First-principles data

Within HSE, a self-trapped hole center in the peroxide configuration (q = +2) in a low-density (5.53 g/cm³) a-InGaZnO4 model (residing within a few Å of oxygen at the upper edge of the valence band, initially bound to zinc at 1.92, 1.93 and 2.03 Å and to indium at 2.13 Å) (remark: a learned potential made the glass; not checked against measurements, and a related check on crystals missed; one site in one model) is found to have an Ec − ε(2+/0) of 1.90 eV and an ε(2+/0) − Ev of 0.64 eV.